DFT results

Calculations on a Cd substitutional on Al (site 3 of 3) in intermetallic Sc6InAl5 (C2/m) (1-in-10 replacement) with r2SCAN yield an average DOS within approximately ±0.4 eV of the Fermi level of 0.506 states/eV per atom.

With r²SCAN-L, we obtain for the niobium titanium carbide NbTi5C6 (P2/m) an average DOS within approximately ±0.4 eV of the Fermi level of 0.221 states/eV per atom.

With BEEF-vdW, we obtain for Zr6N2O (Pnnm) an average DOS within approximately ±0.4 eV of the Fermi level of 0.704 states/eV per atom.

With PBEsol, we obtain for a Cu substitutional on vanadium in D022 VPt3 (1-in-8 replacement) an average DOS within approximately ±0.4 eV of the Fermi level of 0.968 states/eV per atom.

Calculations on Ag substituting for Mo in MoAl5 (R-3c) (25% Ag) with HSE06 yield an average DOS within approximately ±0.4 eV of the Fermi level of 0.303 states/eV per atom.

Calculations on a neutral Ta antisite on the Si site in tantalum cobalt silicide Ta4CoSi (I422) (periodic cell with 24 atoms) with r2SCAN yield an average DOS within approximately ±0.4 eV of the Fermi level of 0.784 states/eV per atom.

Calculations on a neutral Zr vacancy defect (3-fold site) in zirconium zinc oxide Zr4ZnO2 (P21/m) (periodic cell with 28 atoms) with r²SCAN+SOC yield an average DOS within approximately ±0.4 eV of the Fermi level of 0.450 states/eV per atom.

Calculations on a neutral Nb vacancy defect in intermetallic LaNb2Ni9 (C2/m) (periodic cell with 36 atoms) with vdW-DF yield an average DOS within approximately ±0.4 eV of the Fermi level of 1.111 states/eV per atom.

Calculations on GeSi8C (R3m) with LDA yield an average DOS within approximately ±0.4 eV of the Fermi level of 0.084 states/eV per atom.

Calculations on a neutral W antisite on the Rh site in intermetallic WIr2Rh (Amm2) (periodic cell with 32 atoms) with HSE06 yield an average DOS within approximately ±0.4 eV of the Fermi level of 0.431 states/eV per atom.

Calculations on a Cd substitutional on Sn (10-fold site) in intermetallic Pt2Sn3 (P63/mmc) (dopant: Cd, 16.7%) with HSE12s yield an average DOS within approximately ±0.4 eV of the Fermi level of 0.256 states/eV per atom.

Calculations on an In substitutional on Pd (site 1 of 4) in intermetallic Pt3Pd7 (P-1) (1-in-21 replacement) with SOGGA11 yield an average DOS within approximately ±0.4 eV of the Fermi level of 1.522 states/eV per atom.

With PBEsol, we obtain for the palladium gold antimonide Pd5Au2Sb (C2/m) an average DOS within approximately ±0.4 eV of the Fermi level of 0.457 states/eV per atom.

Calculations on a Rh substitutional on Co in intermetallic LaCoAl (Pbcm) (1-in-8 replacement) with HISS (remark: doubtful: it relaxed to a cell whose proportions differ from the given one's by over 8%) yield an average DOS within approximately ±0.4 eV of the Fermi level of 0.311 states/eV per atom.

Calculations on a neutral Rh antisite on the Pd site in intermetallic RhPdCu6 (P4/mmm) (periodic cell with 32 atoms) with SG4 yield an average DOS within approximately ±0.4 eV of the Fermi level of 0.759 states/eV per atom.

With HSEsol, we obtain for the strontium nickel copper silicide SrNiCuSi (P-6m2) an average DOS within approximately ±0.4 eV of the Fermi level of 0.390 states/eV per atom.

With optB88-vdW, we obtain for the scandium rhodium copper boride Sc2Rh5CuB2 (P4/mbm) an average DOS within approximately ±0.4 eV of the Fermi level of 0.493 states/eV per atom.

Calculations on a neutral Rh vacancy defect in intermetallic Fe2Ir9Rh (P4/mmm) (periodic cell with 48 atoms) with PBEsol (remark: doubtful: the cell isn't fully relaxed) yield an average DOS within approximately ±0.4 eV of the Fermi level of 1.094 states/eV per atom, a spin polarisation in the vicinity of the Fermi level of 9.67 %, a total spin moment per cell of 7.351 μ_B and a maximum site-projected spin moment of 2.243 μ_B.

Calculations on a Cu substitutional on Co (12-fold site) in gamma′-Co4N (1-in-32 replacement) with r2SCAN yield an average DOS within approximately ±0.4 eV of the Fermi level of 0.861 states/eV per atom, a spin polarisation in the vicinity of the Fermi level of -77.82 %, a total spin moment per cell of 51.79 μ_B and a maximum site-projected spin moment of 2.111 μ_B.

With HSE06, we obtain for a W substitutional on Mo in lacunar spinel Mo4GaS8 (F-43m) (dopant: W, 25%) (remark: doubtful: the cells may differ in a second way, such as a distortion that only some of them made, so their differences needn't come from the stated change) an average DOS within approximately ±0.4 eV of the Fermi level of 0.043 states/eV per atom and a spin polarisation in the vicinity of the Fermi level of -26.80 %.

With HISS, we obtain for ordered Hf2.5Ti1.5Mo3 (Pm) an average DOS within approximately ±0.4 eV of the Fermi level of 0.774 states/eV per atom.

With HSEsol, we obtain for Hf6NbC4N3 (Cm) an average DOS within approximately ±0.4 eV of the Fermi level of 0.174 states/eV per atom.

Calculations on a neutral Cu vacancy defect in intermetallic CaMg6Cu6 (P6/mmm) (periodic cell with 39 atoms) with HSE12 yield an average DOS within approximately ±0.4 eV of the Fermi level of 0.311 states/eV per atom.

Calculations on the neutral O interstitial in intermetallic ZrPd6Zn (P4/mmm) (periodic cell with 32 atoms) with HSEsol yield an average DOS within approximately ±0.4 eV of the Fermi level of 0.330 states/eV per atom.

With HSE06, we obtain for a neutral Ba vacancy (next to 2 Cu, 2 Ge and 8 Si) in Ba2CuGeSi2 (Fmmm) (24-atom cell) an average DOS within approximately ±0.4 eV of the Fermi level of 0.325 states/eV per atom.

With r²SCAN+D3(BJ), we obtain for ordered HfSe1.4Te0.6 (P3m1) an average DOS within approximately ±0.4 eV of the Fermi level of 0.191 states/eV per atom.

With vdW-DF3-opt1, we obtain for a neutral Ti antisite on the Co site in intermetallic Ti2CoAl2 (I4mm) (periodic cell with 25 atoms) an average DOS within approximately ±0.4 eV of the Fermi level of 0.890 states/eV per atom.

With PBEsol, we obtain for the zirconium gold gallium nitride Zr4AuGaN2 (P-6m2) an average DOS within approximately ±0.4 eV of the Fermi level of 0.487 states/eV per atom.

Calculations on SrEuCa12 (R-3) with LDA (VWN) yield an average DOS within approximately ±0.4 eV of the Fermi level of 1.589 states/eV per atom, a spin polarisation in the vicinity of the Fermi level of 14.24 % and a maximum site-projected spin moment of 6.884 μ_B.

Calculations on the scandium indium oxide Sc6In2O (Fm-3m) with TM yield an average DOS within approximately ±0.4 eV of the Fermi level of 1.046 states/eV per atom.

Calculations on a P substitutional on S (site 2 of 4) in zirconium molybdenum sulfide ZrMo3S8 (Imm2) (1-in-16 replacement) with HSE06+D3(BJ) yield an average DOS within approximately ±0.4 eV of the Fermi level of 0.222 states/eV per atom.

Calculations on the strontium cobalt iridium germanide SrCoIrGe2 (F222) with PBEsol yield an average DOS within approximately ±0.4 eV of the Fermi level of 0.437 states/eV per atom.